First-principles data

Calculations on the GaP–InGaP (In fraction 0.375) heterointerface, coherently strained to (001)-oriented In0.125Ga0.875P with HSE06 with spin–orbit coupling yield a conduction band offset of In0.375Ga0.625P with respect to GaP of 0.0602 eV, a valence band offset of GaP with respect to In0.375Ga0.625P of -0.0811 eV, a theoretical band gap of GaP of 2.07 eV and a theoretical band gap of In0.375Ga0.625P of 2.05 eV.
Calculations on the AlGaN (Al fraction 0.6875)–GaN heterointerface, coherently strained to (0001)-oriented GaN with HSE06 with spin–orbit coupling yield a conduction band offset of GaN with respect to Al0.6875Ga0.3125N of -0.814 eV, a theoretical band gap of Al0.6875Ga0.3125N of 4.45 eV and a theoretical band gap of GaN of 3.22 eV.
With HSE06 with spin–orbit coupling, we obtain for the GaAsP (P fraction 0.25)–Al0.25Ga0.75As0.375P0.625 heterointerface, coherently strained to (001)-oriented GaAs a conduction band offset of Al0.25Ga0.75As0.375P0.625 with respect to GaAs0.75P0.25 of 0.0213 eV, a valence band offset of GaAs0.75P0.25 with respect to Al0.25Ga0.75As0.375P0.625 of 0.248 eV, a theoretical band gap of GaAs0.75P0.25 of 1.51 eV and a theoretical band gap of Al0.25Ga0.75As0.375P0.625 of 1.78 eV.
Calculations on In0.5Ga0.5Sb/In0.1875Al0.8125As0.5Sb0.5 on GaSb(001) with HSE06 with spin–orbit coupling yield a conduction band offset of In0.1875Al0.8125As0.5Sb0.5 with respect to In0.5Ga0.5Sb of 0.338 eV, a valence band offset of In0.5Ga0.5Sb with respect to In0.1875Al0.8125As0.5Sb0.5 of 0.734 eV, a theoretical band gap of In0.5Ga0.5Sb of 0.328 eV and a theoretical band gap of In0.1875Al0.8125As0.5Sb0.5 of 1.40 eV.
With a dielectric-dependent hybrid with spin–orbit coupling, we obtain for the La0.5Bi0.5Al0.75Sc0.25O3–LaGaO3 heterointerface, coherently strained to (001)-oriented LaGaO3 (remark: this method failed a lab check: barrier for electrons) a conduction band offset of LaGaO3 with respect to La0.5Bi0.5Al0.75Sc0.25O3 of 1.18 eV.
Calculations on Al0.375Ga0.625As/In0.4375Ga0.5625P on GaAs(001) with HSE06 with spin–orbit coupling yield a conduction band offset of In0.4375Ga0.5625P with respect to Al0.375Ga0.625As of -0.114 eV, a valence band offset of Al0.375Ga0.625As with respect to In0.4375Ga0.5625P of 0.257 eV, a theoretical band gap of Al0.375Ga0.625As of 1.81 eV and a theoretical band gap of In0.4375Ga0.5625P of 1.95 eV.
With HSE06 with spin–orbit coupling, we obtain for the InAs–In0.8125Al0.1875As0.375P0.625 heterointerface, coherently strained to (001)-oriented In0.75Al0.25As a conduction band offset of In0.8125Al0.1875As0.375P0.625 with respect to InAs of 0.536 eV, a valence band offset of InAs with respect to In0.8125Al0.1875As0.375P0.625 of 0.345 eV, a theoretical band gap of InAs of 0.316 eV and a theoretical band gap of In0.8125Al0.1875As0.375P0.625 of 1.20 eV.
Calculations on the AlGaAs (Al fraction 0.125)–In0.1875Ga0.8125As0.5P0.5 heterointerface, coherently strained to (001)-oriented GaAs with HSE06 with spin–orbit coupling yield a conduction band offset of In0.1875Ga0.8125As0.5P0.5 with respect to Al0.125Ga0.875As of 0.0288 eV, a valence band offset of Al0.125Ga0.875As with respect to In0.1875Ga0.8125As0.5P0.5 of 0.126 eV, a theoretical band gap of Al0.125Ga0.875As of 1.44 eV and a theoretical band gap of In0.1875Ga0.8125As0.5P0.5 of 1.59 eV.
With a dielectric-dependent hybrid with spin–orbit coupling, we obtain for the Ba0.5Sr0.5HfO3–KTa0.5Nb0.5O3 heterointerface, coherently strained to (001)-oriented SrSnO3 (remark: this method failed a lab check: barrier for electrons) a conduction band offset of KTa0.5Nb0.5O3 with respect to Ba0.5Sr0.5HfO3 of -2.39 eV.
With HSE06 with spin–orbit coupling, we obtain for In0.0625Al0.25Ga0.6875N/GaN on GaN(0001) a conduction band offset of GaN with respect to In0.0625Al0.25Ga0.6875N of -0.107 eV, a theoretical band gap of In0.0625Al0.25Ga0.6875N of 3.47 eV and a theoretical band gap of GaN of 3.22 eV.
Calculations on the InAsSb (Sb fraction 0.625)–InAlSb (In fraction 0.5625) heterointerface, coherently strained to (001)-oriented InP0.125Sb0.875 with HSE06 with spin–orbit coupling (remark: a layer has next to no gap) yield a conduction band offset of In0.5625Al0.4375Sb with respect to InAs0.375Sb0.625 of 0.835 eV, a valence band offset of InAs0.375Sb0.625 with respect to In0.5625Al0.4375Sb of 0.0454 eV, a theoretical band gap of InAs0.375Sb0.625 of -0.130 eV and a theoretical band gap of In0.5625Al0.4375Sb of 0.751 eV.
With HSE06 with spin–orbit coupling, we obtain for the In0.125Al0.5625Ga0.3125N–GaN heterointerface, coherently strained to (0001)-oriented In0.1875Ga0.8125N a conduction band offset of GaN with respect to In0.125Al0.5625Ga0.3125N of -0.309 eV, a theoretical band gap of In0.125Al0.5625Ga0.3125N of 3.51 eV and a theoretical band gap of GaN of 2.93 eV.
With HSE06 with spin–orbit coupling, we obtain for the AlAsSb (Sb fraction 0.375)–In0.625Ga0.375As0.25P0.75 heterointerface, coherently strained to (001)-oriented InP a conduction band offset of In0.625Ga0.375As0.25P0.75 with respect to AlAs0.625Sb0.375 of -0.549 eV, a valence band offset of AlAs0.625Sb0.375 with respect to In0.625Ga0.375As0.25P0.75 of 0.166 eV, a theoretical band gap of AlAs0.625Sb0.375 of 1.52 eV and a theoretical band gap of In0.625Ga0.375As0.25P0.75 of 1.14 eV.
Calculations on the InGaSb (In fraction 0.875)–InAlSb (In fraction 0.875) heterointerface, coherently strained to (001)-oriented In0.875Ga0.125Sb with HSE06 with spin–orbit coupling yield a conduction band offset of In0.875Al0.125Sb with respect to In0.875Ga0.125Sb of 0.200 eV, a valence band offset of In0.875Ga0.125Sb with respect to In0.875Al0.125Sb of 0.0527 eV, a theoretical band gap of In0.875Ga0.125Sb of 0.0514 eV and a theoretical band gap of In0.875Al0.125Sb of 0.304 eV.
With HSE06 with spin–orbit coupling, we obtain for the Ge–SiGe (Ge fraction 0.875) heterointerface, coherently strained to (110)-oriented Ge a conduction band offset of Si0.125Ge0.875 with respect to Ge of -0.0379 eV, a valence band offset of Ge with respect to Si0.125Ge0.875 of 0.0886 eV, a theoretical band gap of Ge of 0.716 eV and a theoretical band gap of Si0.125Ge0.875 of 0.767 eV.
With HSE06 with spin–orbit coupling, we obtain for the InAs–InAsP (P fraction 0.1875) heterointerface, coherently strained to (001)-oriented InP0.75Sb0.25 a conduction band offset of InAs0.8125P0.1875 with respect to InAs of 0.0855 eV, a valence band offset of InAs with respect to InAs0.8125P0.1875 of 0.0868 eV, a theoretical band gap of InAs of 0.306 eV and a theoretical band gap of InAs0.8125P0.1875 of 0.478 eV.